First-principles data

| formula | functional | remark | energy of the segregated solute minus that at its most stable site in bulk W [eV] |
|---|---|---|---|
| F diffusion along the Σ9 (221)[1-10] symmetric tilt grain boundary in bcc W | GGA-PBEsol | the same calculation in r2SCAN missed its lab check; may depend on the cell's width | -3.48 |